Simulation summary

## Al2InAg8 [P-1]
r²SCAN results
E_form: 0.0 eV atom⁻¹

## NpHgTl2Br6 [R3]
r2SCAN+rVV10 results
magnetic moment: 0.3 μB/atom

## W3VTa [Cmcm]
r²SCAN results
stiffness matrix element C44: 70.6 GPa
stiffness matrix element C55: 123 GPa
stiffness matrix element C66: 78.3 GPa

## Sr3Ag2Sn4 [C2/m]
r²SCAN results
color coordinate L*: 74
CIELAB a*: -5
colour coordinate b*: -6
CIELAB chroma C*: 8

## WCa2Na2O6 [C2/m]
r²SCAN results
minimum W–O interatomic distance: 1.93 Å
minimum Ca–O interatomic distance: 2.29 Å
minimum Na–O interatomic distance: 2.37 Å

## ZnV4S8 [F-43m]
r2SCAN+SOC results
local orbital moment on V for spin quantisation along the a axis: -0.016 μB

## Pd2Co2O7 [Fd-3m]
r2SCAN+U results
E_form: -0.7 eV atom⁻¹

## CoBa3O4 [C2/c]
r2SCAN+U results
crystal density: 5.96 g cm⁻³

## ULiNa2Cl6 [R3]
r2SCAN+U results
saturation magnetization: 0.14 T

## Zn4CrHf [F-43m]
r²SCAN results
density of states at the Fermi level: 0.64 per eV per atom

## Rb2PtBr2Cl4 [I4/mmm]
HSE results
calculated band gap: 2.5 eV

## In2CaO4 [Cmcm]
r2SCAN shifted to the HSE06 gap results
index of refraction for a-polarized light (589 nm): 2.04
RI at 589 nm (along b): 2.04
real part of the refractive index for E ∥ c at 589 nm: 2.01

## Na2ScCrS4 [P2/m]
r²SCAN results
conduction-band density-of-states effective mass: 1.9 m0
Nc at 300 K: 6.6e+19 cm⁻³
E(next same-spin CB) − E(lowest CB): 0.30 eV
effective mass (holes): 1.3 m0
hole density-of-states effective mass: 1.9 m0
NV (300 K): 6.8e+19 cm⁻³

## Rh8AuB5 [C2/m]
r²SCAN results
plasma frequency ωp: 4.56 eV
r.m.s. Fermi speed: 4.70 ×10⁵ m/s
ρ0 × λ: 11.9 ×10⁻¹⁶ Ω m²
minimum plasma frequency: 3.87 eV
max. plasma freq.: 5.26 eV
resistivity × MFP along the best axis: 9.51 ×10⁻¹⁶ Ω m²

## In2ScTmTe4 [P2/m]
r2SCAN+rVV10 results
real part of the relative permittivity at 633 nm: 18
imaginary dielectric function ε2(633 nm): 4.8

## Hf7Ba2O16 [R-3]
r²SCAN results
Vzz(Ba): -10.3 ×10²¹ V/m²
Ba quadrupolar asymmetry parameter ηQ: 0.00
Ba NQCC (absolute value): 58.8 MHz
highest ν_NQR(Ba): 29.4 MHz